According to LAK, a neutral Ta vacancy in TaPd6Al [P4/mmm] (32-atom cell, from the pure elements) (remark: doubtful: it includes the strain energy of another functional's geometry) has an E_form of 1.4 eV.
According to r²SCAN, a neutral native Au interstitial (Auᵢ) in orthorhombic Mg-Au-Zn compound Mg₅AuZn₂ [Fmmm] (32-atom host supercell) has a largest host-atom relaxation distance of 1.190 Å.
At the MGGAC level, orthorhombic Co-Ir-Cu-Al compound Co₂IrCu₂Al₃ [Pmm2] shows a magnetic moment per atom of 0.2 Bohr magnetons per atom.
At the PET-OMat-S+D3(BJ) (machine-learned potential) level, a Si-for-P substitution (Si_P) (4-fold site) in hexagonal sodium calcium aluminum phosphide (Na₃Ca₃AlP₄) [P6₃mc] (site fraction 1/16) shows a substitutional energy of 2.3 eV.
At the PET-MAD-S 1.6 (machine-learned potential) level, a neutral N vacancy (next to 2 Al, 1 Ga and 1 In) in In3GaAl4N8 [P-4] (32-atom cell, from the pure elements) shows an E_form of 3.1 eV.
At the r²SCAN level, cubic strontium tantalum niobium oxide (Sr₂TaNbO₆) [Fm3̄m] shows a n at 193 nm of 2.523.
According to N12, orthorhombic yttrium germanide (Y₅Ge₃) [Fmmm] has a mean density of states in a window of roughly ±0.4 eV centred on EF of 1.000 states/eV per atom.
At the PBEsol+DMFT level, a neutral vanadium vacancy (Vac_V) in cubic V-Ir-Al compound V₃Ir₄Al₈ [Pm3̄m] (30-atom host supercell) shows a highest long-lived on-site d-electron moment in the paramagnetic (PM) phase of 2.507 Bohr magnetons and a largest equal-time local magnetic moment of any d shell of 2.902 Bohr magnetons.
According to HISS, tetragonal Ga₂GeSe (110) [I4̄2d] (8.1 Å thick layer) has a calculated minimum direct energy gap of 1.854 eV.
According to r²SCAN, the (101̄0) surface plane of hexagonal scandium osmium germanide (ScOsGe) [P6̄2m] (18.0 Å thick layer) has a mean density of states in a window of roughly ±0.2 eV centred on EF of 0.345 states/eV per atom.
At the r²SCAN level, a C-for-N substitution (C_N) in tetragonal lanthanum platinum nitride (La₂PtN₂) [I4/mmm] (site fraction 1/10) shows a unit-cell parameter a of 3.768 Å, a lattice parameter c of 12.74 Å, a ⟨dNN⟩ at the dopant site of 1.955 Å and a ΔV/V (per-atom volumes) of 1.167 %.
According to PET-OMat-S (machine-learned potential), monoclinic Cu-Ag-Au-Al compound Cu₂Ag₄Au₂Al [Cm] has a GH of 22.69 GPa, a Hill Young's modulus EH of 63.67 GPa, a highest zone-center phonon frequency of the computed cell of 226.9 cm⁻¹, an energy relative to the composition-weighted average of Ag₄Au₄Al and Cu₄Ag₄Al in their Cm forms of -6.961 meV/atom, a Poisson's ratio from the Hill-averaged bulk and shear moduli of 0.403 and a speed of sound (longitudinal, polycrystalline) of 3.537 km s⁻¹.
According to PBEsol, a neutral Zr vacancy (V_Zr) in tetragonal Zr-Fe-Ga compound Zr₄FeGa [P4/mcc] (24 atoms per supercell, pure elements as reference) has an E_form of 2.9 eV.
At the rev-vdW-DF2 level, a Bi-for-Se substitution (Bi_Se) in trigonal InGa₃Te₃Se [P3m1] (site fraction 1/4) (remark: doubtful) shows a total spin magnetic moment of the cell of 0.492 Bohr magnetons and a maximum spin magnetic moment on a single atom of 0.034 Bohr magnetons.
According to PBEsol, neutral Sn on the Ir site (Sn_Ir) (site 1 of 3) in tetragonal lanthanum iridium tin germanide (La₂Ir₄Sn₃Ge) [P4̄m2] (30 atoms per supercell, pure elements as reference) has an E_form of 0.9 eV.
According to r²SCAN, a sheet of MoSSe has a unit-cell parameter a of 3.250 Å, a unit-cell edge length b of 5.624 Å and a separation of the outermost nuclei along the surface normal of 3.342 Å.
According to HSE12, the (001) surface of CrIr2 [Cmcm] (8.5 Å film) has a calculated energy band gap of 0.0 eV.
At the r²SCAN level, tetragonal Hf₃NbCN₂ (100) [I4mm] (9.0 Å thick layer) shows a surface energy σ of 1.7 J m⁻².
According to BEEF-vdW, a neutral Sn vacancy (V_Sn) in tetragonal Ag-Sn compound AgSn₂ [I4/mmm] (27-atom supercell, Ag-rich conditions) (remark: doubtful: it includes the strain energy of another functional's geometry) has an E_form of 0.3 eV.
According to r2SCAN+rVV10, a neutral K vacancy (V_K) in trigonal potassium magnesium cobalt hydride (K₂MgCoH₆) [P3̄] (30-atom host supercell) has a mean density of states in a window of roughly ±0.4 eV centred on EF of 0.226 states/eV per atom.
According to HSE03, the (100) surface of ThCr2Si2-type RbCo2Se2 [I4/mmm] (7.6 Å film) has a calculated energy band gap of 0.0 eV.
According to HSE06, the (110) surface of fergusonite LuNbO4 [C2/c] (4.7 Å film) has a VBM depth below vacuum of 7.5 eV.
At the rVV10 level, a sheet of monoclinic ZrTeS₄ [P2/m] (number of layers: 2) (remark: doubtful) shows an average electron effective mass of 0.39 mₑ.
According to r²SCAN, orthorhombic Sc-Pd-Cu-Al compound Sc₂PdCuAl₄ [Amm2] has a unit-cell parameter a of 6.662 Å, a unit-cell edge length b of 4.148 Å and a lattice parameter c of 9.699 Å.